Mo(CO)6/α-cristobalite SiO2(101) with 4.9 F nm⁻², adsorbed without dissociation, 0.61/nm²
functional: RPA@PBEsol//r²SCAN+rVV10
remark: not checked against measurements
adsorption energy (negative if bound): -0.38 eV

one adsorbed zinc atom at a step with a triangular microfacet (B type) on the (111) surface of rhodium
functional: transition-state theory on PBEsol
remark: the same calculation in r2SCAN+rVV10 missed its lab check on barriers; the prefactor is assumed, and may be tenfold off
rate per path of descending the step by exchange (25 °C): 6.5 s⁻¹
rate per path of descending the step by exchange (100 °C): 1300 s⁻¹
rate per path of descending the step by exchange (250 °C): 560000 s⁻¹
rate per path of descending the step by exchange (400 °C): 1.6e+07 s⁻¹

amorphous indium gallium oxide with an atomic In:Ga ratio of 3:1, O atom (neighbours In at 2.10 Å (which has 4 O), In at 2.17 Å (4 O), In at 2.18 Å (6 O), In at 2.25 Å (7 O); 2.7 Å from the defect) at an O vacancy (charge 0; the missing O was bonded to 4 In; nearest metals In at 1.7 Å, In at 2.2 Å, In at 2.4 Å, In at 2.8 Å and In at 3.3 Å)
functional: r²SCAN ΔSCF
remark: not checked against measurements; a learned potential made the glass; it may ionize in a larger cell
core-level O 1s binding-energy shift (relative to its element's mean in the defect-free film): 0.19 eV

reaction Me-amd* → CH3NC(CH3)NCH2* + H* on Ru(10-15) precovered with 17.7 Si per nm², 1.35 nm² cell, Me-amd: N,N'-dimethylacetamidinate
functional: harmonic transition-state theory on rev-vdW-DF2
remark: this method missed its lab check on clean surfaces' barriers; an adsorbed state may be short-lived; the surface itself rearranges; the layer rearranges into a lower form than its reference; the layer is metastable; a lower path, on which other bonds change too, may exist
log10 of the backward rate constant in s⁻¹ (300 °C, per site at unit coverages): -4.8

monoclinic HfO2 (-111) surface after fluorination (18.3 × 10¹⁴ F atoms/cm²), F atom (bonded to C; one of 2 alike) of intact adsorbed CHF3, adsorbed at a surface density of 0.76 × 10¹⁴ per cm²
functional: r²SCAN ΔSCF on r²SCAN+rVV10 geometries
remark: not checked against measurements; the surface is metastable, as it has a lower form
core-level F 1s binding-energy shift (relative to F bonded to C in gaseous CHF3): -0.15 eV
initial-state part of the F 1s shift (relative to F bonded to C in gaseous CHF3): 1.02 eV
final-state (screening) part of the F 1s shift (relative to F bonded to C in gaseous CHF3): -1.17 eV

amorphous oxide with a metal composition of In:Ga:Zn = 3:1:2, In atom (bonded to 6 O; 2.93 Å from the defect) at interstitial H (charge +1; as a hydroxyl; nearest metals Ga at 2.3 Å, In at 2.7 Å, In at 2.7 Å, In at 2.9 Å and In at 2.9 Å)
functional: HSE06 on r²SCAN geometries
remark: such values missed their lab check, which had only other elements; a learned potential made the glass; includes a lasting rearrangement of the glass
quadrupole coupling C_Q of ¹¹⁵In: -212 MHz

c-elemental silicon, substitutional tellurium dopant paired with a substitutional aluminum dopant, charge 0, spin 1/2, about C3v symmetry, nucleus: Si with 4 Si at 2.36 Å, 4.26 Å from the atom with the most spin, mean of 3 alike
functional: PBEsol on HSE06 geometries
remark: the cell is far too small for this state; rough, as it's sensitive to the k-mesh; the isotropic part lacks core polarization
isotropic ²⁹Si hyperfine coupling a: -12.8 MHz
axial ²⁹Si hyperfine coupling b (A∥ = a + 2b): 0.06 MHz

monoclinic zirconium oxide (space group No. 14), iridium incorporated on the zirconium sublattice, M_tot = 1 μ_B at q = -4, M_tot = 0 μ_B at q = -5
functional: HSE06
remark: it has rearranged away from the named sites; one charge is never the lowest (negative U); such values missed their lab check
relaxation energy (charge -4, from the geometry of charge -5): 1.04 eV
Huang Rhys factor (charge -4, from the geometry of charge -5): 36
effective phonon energy (charge -4, along the -4/-5 configuration coordinate): 24 meV
relaxation energy (charge -5, from the geometry of charge -4): 1.01 eV
Huang Rhys factor (charge -5, from the geometry of charge -4): 35
effective phonon energy (charge -5, along the -4/-5 configuration coordinate): 23 meV

the aqueous oxidation of the In-As bond of In(OH)2(H2O)-AsH2 (a cluster model of InAs) by H2O2, 2 further explicit waters, etchant at 1 mol/L, multistep oxidation
functional: ωB97M-V/SMD//B3LYP-D4
remark: this method missed its lab check; the change with temperature is unreliable; probably too high, as this functional overestimates saddles with a long O-O bond; the metal has fewer neighbors than in many solids, so may react far more easily than its film; the metal may hold too few waters; ωB97M-V's barriers on metals are below measured ones
Gibbs energy barrier at 80 °C (largest rise from the reactants or any minimum reached first): 126.1 kJ/mol
log10 of the Eyring rate per bond in s⁻¹ (80 °C, 1 mol/L of etchant): -5.8

W diffusion in bulk bcc Mo
functional: r2SCAN
remark: this method missed its lab check
energy of the substitutional W above the most stable state of W there: 0.00 eV
energy of the pair of substitutional W and a vacancy on Mo sites above the most stable state of W there: 3.06 eV

clean TiC(100), ordered monolayer of the thiol C6H6S (R-SH → RS* + ½ H2, R = phenyl), grafting density 3.06 molecules/nm², 2 per simulation cell
functional: optB88-vdW on rev-vdW-DF2 geometries
remark: not checked against measurements; noisy by about 0.05 eV
work function of the uncoated surface: 4.70 eV

an In vacancy near the interface of Al2O3 on cation-terminated In0.5Ga0.5As(001), 6.4 Å into the In0.5Ga0.5As from interface 2, the lower cation-terminated (001) face of In0.5Ga0.5As against Al2O3, at a site bonded to 4 As
functional: HSE06
remark: one site in one model; shallow levels aren't counted; the defect moves or rebonds away from this site
stable charge with the Fermi level at the VBM of In0.5Ga0.5As: 3 e
stable charge with the Fermi level at the CBM of In0.5Ga0.5As: -2 e